Calculations on an F atom (bonded to C, and to Ru of the surface; F-C 1.48 Å, F-surface Ru 2.24 Å) of intact adsorbed hexafluorobutadiene on uncovered (0001) face of ruthenium (at a coverage of 0.99/nm²) with r2SCAN+rVV10 yield a height above the adsorbate-free surface's top heavy atom of 2.1 Å.

With r2SCAN+rVV10, we obtain for an O atom (in O2; bonded to O, and to 2 Hf of the surface; O-O 1.40 Å, O-surface Hf 2.19 to 2.30 Å) of reacted O3 (split into O2 (on Hf) and O (on Hf and O)) on bare monoclinic HfO2(001) (coverage 0.95 per nm²) (remark: the surface is metastable, as it has a lower form; other products may be lower) a height above the adsorbate-free surface's top heavy atom of 0.3 Å.

Calculations on an F atom (in F3S; bonded to S; F-S 1.59 Å; one of 2 alike) of reacted SF6 (split into F3S (on Si) and 3 × F (on Ti)) on bare C54-TiSi2(001) (coverage 0.64 per nm²) with r2SCAN+rVV10 (remark: the thin slab distorts; the surface is metastable, as it has a lower form; other products may be lower) yield a height above the adsorbate-free surface's top heavy atom of 2.8 Å.

Calculations on a C atom (bonded to O and 2 C, and to Rh of the surface; C-O 1.36 Å, C-C 1.47 to 1.51 Å, C-surface Rh 2.16 Å) of intact adsorbed acetylacetone (enol) on bare Rh(111) (coverage 1.01 per nm²) with r2SCAN+rVV10 yield a height above the adsorbate-free surface's top heavy atom of 2.1 Å.

Calculations on a Si atom (in H7NSi3; bonded to 2 H and N, and to 2 Ni and Al of the surface) of reacted trisilylamine (split into H7NSi3 (on Al and Ni) and 2 × H (on Ni)) on bare NiAl(110) (coverage 1.08 per nm²) with r2SCAN+rVV10 (remark: other products may be lower) yield a height above the adsorbate-free surface's top heavy atom of 1.7 Å.

With r2SCAN+rVV10, we obtain for an F atom (in C4F6, which has no bond to the surface; bonded to C; F-C 1.30 Å; one of 2 alike) of reacted octafluorocyclobutane (split into C4F6 (with no bond to the surface) and 2 × F (on Si)) on bare NiSi(010), in the setting Pnma, whose b is the shortest axis (coverage 0.89 per nm²) (remark: the thin slab distorts; the surface is metastable, as it has a lower form; other products may be lower) a height above the adsorbate-free surface's top heavy atom of 3.2 Å.

Calculations on a Cl atom (in Cl4Mo; bonded to Mo, and to Al of the surface; Cl-Mo 2.63 Å, Cl-surface Al 2.23 Å) of the adsorbed product of the step MoCl5 → MoCl4* + Cl* on clean α-Al₂O₃(0001) (at a coverage of 0.73/nm²) with r2SCAN+rVV10 (remark: the product may have lower forms) yield a height above the adsorbate-free surface's top heavy atom of 2.4 Å.

Calculations on an O atom (in C5O5W; bonded to C; O-C 1.15 Å; one of 3 alike) of reacted W(CO)6 (split into C5O5W (on Mo and O) and CO (on Mo)) on p(2×1)-O/Mo(110) (0.5 ML, threefold hollow) (at a coverage of 0.89/nm²) with r2SCAN+rVV10 (remark: other products may be lower) yield a height above the adsorbate-free surface's top heavy atom of 1.8 Å.

Calculations on a Cl atom (in Cl3Hf; bonded to Hf; Cl-Hf 2.38 Å) of reacted HfCl4 (split into Cl3Hf (on Al and Ru) and Cl (on Al and Ru)) on bare RuAl (110) substrate (at a coverage of 1.00/nm²) with r2SCAN+rVV10 (remark: other products may be lower) yield a height above the adsorbate-free surface's top heavy atom of 2.9 Å.

Calculations on an O atom (bonded to C; O-C 1.14 Å) of intact adsorbed CoCp(CO)2 on pristine CoSi₂(111) terminated by a complete Si–Co–Si triple layer (at a coverage of 0.91/nm²) with r2SCAN+rVV10 (remark: partly dissociated, with a bond stretched by over 18%) yield a height above the adsorbate-free surface's top heavy atom of 2.8 Å.

Calculations on an O atom (bonded to C, and to Ti of the surface; O-C 1.18 Å, O-surface Ti 2.25 Å; one of 2 alike) of intact adsorbed tricarbonyl(1,3-cyclohexadiene)ruthenium on bare TiN (100) substrate (at a coverage of 0.86/nm²) with r2SCAN+rVV10 yield a height above the adsorbate-free surface's top heavy atom of 2.1 Å.

With r2SCAN+rVV10, we obtain for an O atom (in C5MoO5; bonded to C; O-C 1.13 Å) of reacted Mo(CO)6 (split into C5MoO5 (on Ir and O) and CO (on Ir)) on (2×2) phase of fcc-site O on Ir(111) at 1/4 ML coverage (at a coverage of 0.98/nm²) (remark: other products may be lower) a height above the adsorbate-free surface's top heavy atom of 4.4 Å.

With r2SCAN+rVV10, we obtain for an O atom (in O4Ru; bonded to Ru, and to 2 Si of the surface; O-Ru 2.17 Å, O-surface Si 1.67 to 1.68 Å; one of 2 alike) of reacted RuO4 (split into Ru (on Si) and 4 × O (on Si)) on dimerized Si(100) (2×1) with a monolayer of Cl, one on each dimer atom (at a coverage of 0.85/nm²) (remark: other products may be lower) a height above the adsorbate-free surface's top heavy atom of -2.2 Å.

Calculations on an F atom (bonded to C; F-C 1.36 Å; one of 4 alike) of intact adsorbed hexafluorobutadiene on bare Cu(111) (coverage 1.14 per nm²) with r2SCAN+rVV10 yield a height above the adsorbate-free surface's top heavy atom of 2.9 Å.

With r2SCAN+rVV10, we obtain for an F atom (in C4F6; bonded to C; F-C 1.37 Å; one of 3 alike) of reacted hexafluorobutadiene (turned into C5H3F6 (with CH3 from the slab, on Si)) on CH₃-functionalized α-cristobalite SiO₂(101) with 4.9 Si–CH₃ sites/nm² (at a coverage of 0.61/nm²) (remark: other products may be lower) a height above the adsorbate-free surface's top heavy atom of 1.7 Å.

With r2SCAN+rVV10, we obtain for a Hf atom (in C9H24HfN3; bonded to 3 N, H and 2 C, and to N of the surface) of the adsorbed product of the step Hf(NEtMe)4 → Hf(NEtMe)3* + NEtMe* on clean β-Si₃N₄(0001) surface (at a coverage of 0.67/nm²) (remark: the surface is metastable, as it has a lower form; the product may have lower forms) a height above the adsorbate-free surface's top heavy atom of 1.7 Å.

Calculations on an O atom (in C5O5W; bonded to C, and to Co of the surface; O-C 1.21 Å, O-surface Co 2.15 Å) of reacted W(CO)6 (split into C5O5W (on Co) and CO (on Co)) on uncovered (0001) face of cobalt (at a coverage of 1.19/nm²) with r2SCAN+rVV10 (remark: other products may be lower) yield a height above the adsorbate-free surface's top heavy atom of 2.1 Å.

Calculations on a Cl atom (bonded to Ta of the surface; Cl-surface Ta 2.41 Å) of reacted Cl2 (split into 2 × Cl (on Ta)) on distorted cubic TaN(100) without adsorbates (at a coverage of 0.65/nm²) with r2SCAN+rVV10 (remark: the thin slab distorts; the surface is metastable, as it has a lower form; other products may be lower) yield a height above the adsorbate-free surface's top heavy atom of 1.8 Å.